Simulation summary

compound, space group, case, functional, remark, result
tetragonal lead titanate, P4mm, substitutional yttrium impurity at the lead site, HSE, the host's gap is unsure; this method missed its lab check, charge-state transition level (1+/0) referenced to the VBM 2.84 eV; charge-state transition level (1+/0) under the CBM 0.31 eV
"Cu₂O(100) model of the Cu native oxide, with 5.6 bridging OH sites per nm²", -, "reaction [C4H9O3P]H* + HfCl4 → [C4H9O3P]HfCl3* + HCl at a full inhibitor layer of butylphosphonic acid (bound by BuPO3H2 + OH* → PC4H10O3* + H2O; 5.6 per nm²), less one molecule per cell,, 10 Pa gas pressure, 1.43 nm² cell", transition-state theory on rev-vdW-DF2//r²SCAN+rVV10, "not checked against measurements; from a constrained structure, not a true saddle; the reference layer relaxed to a lower form; with estimated vibrations", "common logarithm of the forward reaction rate coefficient (per second, from the adsorbed state) at 250 °C -2.8"
(2×1) reconstruction of clean Si(001), -, "band of the bend of SiH bonded to C and two Cl (2 modes per cell) at the reacting site after the step SiH2Cl2(g) → SiHCl2* + H* (at the two atoms of one dimer (bare Si and bare C)), in-plane cell area of 2.4 nm²", r²SCAN+rVV10, the product may have lower forms, "harmonic vibrational frequency of the band's lowest mode 793 cm-1; harmonic wavenumber of the highest mode in the band 826 cm-1; harmonic frequency (E ⊥ surface) 826 cm-1; band position (harmonic, electric vector parallel to the surface) 798 cm-1"
Ni₂Al₃, P3̄m1, "random substitution of nickel by aluminum, Ni-site fraction 8%, overall site fraction 3.0/100, no phonons, direction-averaged", LDA + Kubo-Greenwood on PBEsol geometries, not checked against measurements; the extrapolation to zero broadening is over 20% unsure, electrical resistivity in the T → 0 limit 15.3 μΩ cm; specific residual resistivity of the defects ρ0/c 5.1 μΩ cm per % of sites
reaction Ta(N(CH3)2)2(NH)* + H* → Ta(N(CH3)2)(NH)* + HN(CH3)2* on N-terminated ε-TaN(10-11), -, -, RPBE//rev-vdW-DF2, "the saddle is only one stage's, and another may be higher; DFT didn't follow the whole path", activation energy relative to the separately adsorbed reactants 2.30 eV
H₃O⁺-promoted hydrolysis of the Si–F bond of SiH₃-F in aqueous acid, -, "extra explicit waters: 3, etchant: 1 M, mechanism: associative", ωB97M-V/SMD//B3LYP-D4, "this method missed its lab check; no saddle was found, so a constrained structure stands in for it; probably too high, as the hydronium must stay beside the bond", activation free energy from the separated reactants to the first transition state (Si–O bond formation) at 25 °C 50.5 kJ mol⁻¹
a free-standing (101) film of 8 cation layers cut from polar orthorhombic (Pca21) HfO2, -, "polar axis c, with 1 × (O²⁻ added on the positive face and O²⁻ taken off on the negative face) per 36 Å² cell", r²SCAN+rVV10, not checked against measurements, ECN of cation layer 1 from the P+ surface 4.4; ECN of cation layer 2 from the P+ surface 6.2; ECN of cation layer 3 from the P+ surface 7.1; ECN of cation layer 4 from the P+ surface 7.2; ECN of cation layer 5 from the P+ surface 6.7; ECN of cation layer 6 from the P+ surface 6.5
cleavage of the RuCl–NH₂ bond in gas-phase RuCl(NH₂), -, -, B2GP-PLYP-D3(BJ)//ωB97X-D3(BJ), not checked against measurements, dissociation energy at 0 K 3.05 eV
clean copper (111) surface, -, "ordered monolayer of the phosphonic acid C11H26NO3P (R-PO(OH)2 → RPO3H* + ½ H2, R = 11-aminoundecyl), areal density 5.21 nm⁻², 2-molecule supercell", rev-vdW-DF2, not checked against measurements, "ΔE_rxn per molecule (vs uncoated surface + gas, negative if favourable) -2.24 eV; reaction energy per unit area relative to the uncoated surface and gas-phase molecules (negative = favorable) -11.7 eV/nm²; Φ_bare 5.07 eV"
gallium arsenide, F4̄3m, "under equibiaxial tensile strain in the (110) plane, relaxed along the normal", HSE06 on r²SCAN geometries, on a coarse k-mesh that may miss the band edges, Eg at σ_max(r2SCAN) 0.22 eV
intermediate local minimum on the potential energy surface for the gas-phase addition MoOCl₄ + BCl₃ → Mo(BCl₂O)Cl₅, -, "singlet state, old and new bonds both present", r²SCAN-D4//ωB97X-D3(BJ), not checked against measurements, enthalpy relative to the separated reactants at 298 K 19.1 kJ mol⁻¹
Cl-terminated Si(001)-(2×1), -, "reaction Si2H6(g) + Cl* → SiH3* + SiH3Cl(g) (exchange with a surface group; the two bonds swap partners) at a surface Ge atom next to Si, A = 2.36 nm² per surface cell", HSE06-D3(BJ)//r²SCAN+rVV10, not checked against measurements, "ΔE_ads before reaction (negative if bound) -0.31 eV; ΔE_rxn from the separated reactants to the separated products -0.73 eV; energy of the adsorbed products relative to the separated reactants, before desorption -0.67 eV"
a-Si₃N₄ with an areal density of 4.3 per nm² for NH₂ and 4.3 per nm² for NH, -, "reaction [C2H3O2]* + MoCl5 → Cl* + [C2H3O2]MoCl4 at a full inhibitor layer of acetic acid (bound by AcOH + NH2* → C2H3O2* + NH3; 4.3 per nm²), A = 1.16 nm² per cell", r²SCAN+rVV10, not checked against measurements; an unconfirmed saddle; its edge-sharing tetrahedra may be unusually reactive; one patch of a glass that a learned potential made; the slab has a lower form, TS energy relative to separated reactants 1.18 eV; activation energy from the adsorbed state 2.04 eV
non-polar orthorhombic HfO₂ (space group Pbcn) with substitutional tungsten at 12.5% of cation sites and charge-compensating vacancies at 6.25% of cation sites, -, "relaxed lattice parameters and positions (zero stress), one Hf₂₆W₄O₆₄ SQS, no configurational averaging", HSE06 on r²SCAN+rVV10 geometries, not checked against measurements, calculated E_gap (counting any defect levels) 4.53 eV
non-polar orthorhombic (Pbcn) Hf0.5Zr0.5O2 with Lu on 6.25% of the cation sites and Ta on 6.25% of the cation sites, -, "stress-free, one quasi-random Hf14Zr14Lu2Ta2O64 cell", r²SCAN+rVV10, -, volume/cation 36.75 Å3
an O vacancy near the interface of amorphous Al2O3 on amorphous SiO2, -, "1.2 Å into the amorphous Al2O3 from interface 1, at a site bonded to 3 Al", HSE, one site in one model; a nearby site is lower; a lower state of another sort isn't counted; includes a wider rearrangement of the stack; a lower structure may be missing; this method missed its lab check; includes rebonding, ΔQ (+2/0) 17.1 amu^½ Å
bare TiN(100), -, "reaction HfCp2Me2 → Hf(C5H5)2Me* + Me* (HfCp2Me2 = bis(cyclopentadienyl)dimethylhafnium), 1.16 nm² cell", optB88-vdW//r²SCAN+rVV10, r2SCAN+rVV10 missed its lab check on barriers, activation energy from the adsorbed state 1.07 eV; TS energy relative to separated reactants 0.08 eV
amorphous In-Zn oxide (In:Zn = 1:2), -, "O atom (bonded to 1 In and 3 Zn; 3.21 Å from the defect) at an O vacancy holding one H (charge -1; as H on metal; the missing O was bonded to 1 In and 2 Zn; nearest metals Zn at 1.8 Å, Zn at 2.0 Å, In at 2.2 Å, In at 3.2 Å and Zn at 3.3 Å)", HSE06 on r²SCAN geometries, "such values missed their lab check; a learned potential made the glass; it may ionize in a larger cell; metals trap two of the electrons, and in HSE06 such forms are almost never as stable as charge +1", ¹⁷O quadrupolar coupling constant C_Q -2.52 MHz
amorphous indium gallium oxide with an atomic In:Ga ratio of 3:1, -, "O atom (bonded to 2 In and 1 Ga at 1.84 to 2.13 Å), defect-free, melt-quenched sample 1", r²SCAN with semicore states, such values missed their lab check; a learned potential made the glass, ¹⁷O quadrupolar coupling constant C_Q 3.92 MHz
bare W(110), -, "reaction Mo(cht)(CO)3 → Mo(cht)(CO)2* + CO* (Mo(cht)(CO)3 = tricarbonyl(cycloheptatriene)molybdenum) at a full inhibitor layer of acetic acid (bound by AcOH → C2H3O2* + ½ H2; 7.4 per nm²), 1.48 nm² cell", r²SCAN+rVV10, "not checked against measurements; from a constrained structure, not a true saddle", "TS energy relative to separated reactants 6.11 eV; activation energy from the adsorbed state 6.77 eV; change in transition-state energy due to the inhibitor (inhibited − uninhibited, most favorable site on each) 12.18 eV"
quartz (silica), P3₂21, "complex of a substitutional arsenic impurity at the silicon site and a vacancy on the silicon sublattice, charge -3, atom: O with 1 As at 1.61 Å, 1.6 Å from the defect", r²SCAN ΔSCF, such values missed their lab check; an unsure alignment, "O 1s core-electron binding energy shift (ΔCEBE) relative to the pristine lattice -3.72 eV; O 1s BE shift due to initial-state effects, relative to the perfect lattice -2.68 eV"
reaction InF(OH)₂(g) + e⁻ → In(OH)₂(g) + F⁻(g), -, -, CCSD(T)//ωB97X-D3(BJ), not checked against measurements, 0 K thermochemical threshold energy 1.32 eV
reaction TiCl* + H* → Ti* + HCl* on Si-terminated C49-TiSi2(021) (axes a < c < b), -, -, rev-vdW-DF2, this method puts whole depositions too far uphill, energy of reaction with all species adsorbed separately 2.34 eV
HZO, Pc, "substitutional copper impurity at the hafnium site, polar orthorhombic phase, Hf and Zr in alternate (001) planes, charge +2, spin 3/2, about C1 symmetry, nucleus: O with 2 Hf at 2.08 to 2.16 Å, 1 Zr at 2.24 Å and 1 O at 2.31 Å, 5.03 Å from the atom with the most spin", PBEsol on HSE06 geometries, "a lower, rearranged state exists", ¹⁷O Fermi contact term -11.4 MHz; electron–nuclear dipolar coupling constant T for ¹⁷O (A∥ = A_iso + 2T) -15.4 MHz; nuclear quadrupole coupling constant of ¹⁷O -3.53 MHz; Voronoi spin population of the atom 0.294 electrons